## alpha-quartz silicon(IV) oxide in P3₂21, #154, Cuᵢ defect, charge 0, spin 1/2, about C2 symmetry, nucleus: O with 2 Si at 1.62 Å, 4.57 Å from the atom with the most spin, mean of 2 alike
DFT-HSE06 results
remark: this charge is never the stable one
p-projected spin magnetization within the atom's PAW sphere: 0.004 electrons

## free-standing (1̄11) slab of monoclinic (P21/c) HfO₂ with 5 cation layers, with 1 adsorbed H₂O per face in a 44 Å² surface unit cell
one-shot HSE06 on r2SCAN+rVV10 orbitals and geometries results
remark: not checked against measurements; sensitive to the arrangement of H
Δ(E_vac − E_VBM) relative to the bare film (bulk VBM, mean of the two faces): -0.83 eV

## bare Mo(110), MoCl5 adsorbed on a full inhibitor layer of ethanethiol (bound by EtSH → C2H5S* + ½ H2; 5.9 per nm²), less one molecule per cell,, 1.54 nm² cell
rev-vdW-DF2//r2SCAN+rVV10 results
remark: not checked against measurements; the inhibitors move aside, over an unknown barrier
ΔE_ads for the molecularly adsorbed state (negative = stable): -3.38 eV

## amorphous 2:1:3 indium-gallium-zinc oxide, O atom (bonded to 1 In, 1 Ga and 2 Zn; 3.10 Å from the defect) at interstitial H (charge -1; as H on metal; nearest metals Zn at 1.6 Å, Zn at 1.9 Å, Zn at 2.1 Å, Zn at 2.3 Å and Zn at 3.0 Å)
LAK on r2SCAN geometries results
remark: such values missed their lab check; a learned potential made the glass; usually not the lowest form at this charge
C_Q (e²qQ/h) of ¹⁷O: -1.15 MHz

## clean Cu(111), reaction CHO2* + H2O → HCOOH + OH* at a full inhibitor layer of HCOOH (bound by HCOOH → CHO2* + ½ H2; 6.7 per nm²), 1.48 nm² of surface per supercell
rev-vdW-DF2//r2SCAN+rVV10 results
remark: r2SCAN+rVV10 missed its lab check on layers' densities and losses
transition-state energy referenced to the reactants at infinite separation: -0.18 eV
ΔE_rxn (separated reactants → adsorbed products): -0.19 eV
reaction energy between isolated reactants and isolated products: 0.16 eV
by-product desorption energy: 0.35 eV

## gas-phase reaction GeMe3(dmae) → GeMe3 + dmae, dmae: 2-dimethylaminoethoxo
PBE0-D3(BJ) results
length of the Ge-O bond to the dissociating ligand before dissociation: 1.795 Å
length of the Ge-N bond to the dissociating ligand before dissociation: 3.388 Å
Σ(Wiberg-Mayer bond orders) to the leaving ligand: 0.75
inverse compliance constant of the breaking bond: 337 N/m
atoms-in-molecules (AIM) charge on the leaving ligand in the reactant: -0.67 e
vertical bond dissociation energy, electronic energy only: 402 kJ/mol

## Ca₅Cu₂Cd in I4/mcm, #140, relaxed using the r2SCAN functional
DFT-PBEsol results
ballistic conductance per unit area across the (001) plane: 0.281 ×10¹⁵ S/m²
ballistic conductance per unit area across the (100) plane: 0.362 ×10¹⁵ S/m²
ballistic conductance per unit area across the (110) plane: 0.360 ×10¹⁵ S/m²
ballistic conductance per unit area across the (101) plane: 0.348 ×10¹⁵ S/m²
ballistic conductance per unit area across the (111) plane: 0.358 ×10¹⁵ S/m²

## metallic rhodium in Fm3̄m, #225, Os on Rh's site at the top of the slip by 1/6[11-2] on (111)
PBEsol on r2SCAN geometries results
remark: not checked against measurements
segregation energy at the site closest to the fault plane (negative = bound): 0.098 eV
ΔE_seg (most favorable site near the fault, negative = segregation favored): -0.059 eV

## amorphous InGaZnO4 with 6.9 OH per nm², C atom (in a molecule with no bond to the surface; bonded to H, 2 C and Ru; one of 8 alike) of intact adsorbed Ru(EtCp)2, coverage 0.86 per nm²
PBEsol ΔSCF on r2SCAN+rVV10 geometries results
remark: not checked against measurements; one small patch, and a learned potential made the glass; the surface is metastable, as it has a lower form
core-level C 1s binding-energy shift (relative to C bonded to H, 2 C and Ru in gaseous Ru(EtCp)2, 1.43, 1.43 and 2.18 Å from its heavy neighbours): -0.60 eV

## LaIrP in I41md, r2SCAN structure
LAK + Boltzmann transport with a constant mean free path results
remark: the same calculation in r2SCAN missed its lab check; a component's sign depends on the scattering that is assumed
ordinary low-field Hall coefficient RH for B ∥ a at 295 K (negative for electrons): 2.65 ×10⁻¹⁰ m³/C
low-field ordinary Hall coeff. (295 K, B ∥ c, n-type negative): 1.01 ×10⁻¹⁰ m³/C
low-field ordinary Hall constant at 295 K, averaged over field directions (positive if hole-like): 2.10 ×10⁻¹⁰ m³/C

## porous carbon-doped oxide (SiCOH) with a methyl-to-silicon ratio of 2:3 (Si₂₇C₁₈O₄₅H₅₄ supercell), one Cl2 molecule, diffusion bottleneck in a single cell, its center 3.03 Å from the closest atom of the guest-free glass, closest contact d(Cl–H) = 2.64 Å
PBE0-D3(BJ) on r2SCAN+rVV10 geometries results
remark: not checked against measurements; the glass is a bond-switching model; for the intact gas, which may also react with the glass; a lower path may be missing
permeation energy barrier ΔE_perm (top of the easiest pathway through the glass, with the free gas as zero): -0.31 eV
diffusion activation energy ED (maximum along the most favourable pathway through the glass, measured from the most stable site): 0.11 eV

## interstitially dissolved H at the (111) twin boundary in NiSi of MnP type, one impurity atom per 1.14 nm²
DFT-PBEsol results
remark: not checked against measurements
interstitial segregation energy from bulk NiSi at the lowest-energy segregation site (negative if exothermic): -0.79 eV

## Ge in Fd-3m, interstitial Au at the intrinsic stacking fault on (111), charge +1
r2SCAN (VASP) results
net atomic charge of Au from Bader analysis, lowest-energy site in the fault: -0.5 e
minimum Au–Ge separation for the most stable site within the fault: 2.540 Å
gold Bader net charge away from the fault (bulk-like site): -0.4 e
smallest gold–germanium separation well away from the fault: 2.548 Å

## a-TiO₂ slab with 4.1 surface OH per nm², reaction O-H* + Ru(EtCp)2 → O-Ru(EtCp)* + EtCpH (Ru(EtCp)2 = bis(ethylcyclopentadienyl)ruthenium) at a full inhibitor layer of acetylacetone (enol) (bound by Hacac + OH* → C5H7O2* + H2O; 2.0 per nm²), less one molecule per cell,, surface cell area 1.46 nm², p = 10 Pa
transition-state theory on HSE06-D3(BJ)//r2SCAN+rVV10 results
remark: not checked against measurements; one patch of a glass that a learned potential made; with estimated vibrations
Arrhenius Ea of the reaction from the adsorbed state at 250 °C: 2.54 eV
log10 of the forward rate constant from the adsorbed state (s⁻¹) at 250 °C: -11.8
common logarithm of the rate coefficient for the reverse process (per second) at 250 °C: 2.7
Arrhenius activation energy for desorption of the gaseous product at 250 °C: 0.89 eV
log10 of the desorption rate constant of the gaseous product in s⁻¹ at 250 °C: 9.7
decadic logarithm of the reaction probability per incident molecule at 250 °C: -19.9

## cubic diamond (carbon), O_{C} defect, charge -1, spin 1/2, about Cs symmetry, nucleus: C with 4 C at 1.49 to 1.55 Å, 1.49 Å from the atom with the most spin
PBEsol on HSE06 geometries results
¹³C isotropic hyperfine parameter a_iso: -9.31 MHz
axial component b of the carbon-13 hyperfine tensor (A∥ = a + 2b): 1.05 MHz
spin density integrated over the atom's Voronoi cell: 0.002 electrons

## one Ag atom on a free-standing 1H-WS₂ monolayer with an S tetravacancy, two adjacent sites vacant in both the top and bottom faces
rev-vdW-DF2 on r2SCAN+rVV10 geometries results
remark: not checked against measurements
out-of-plane migration barrier through the layer from the landing site: 3.55 eV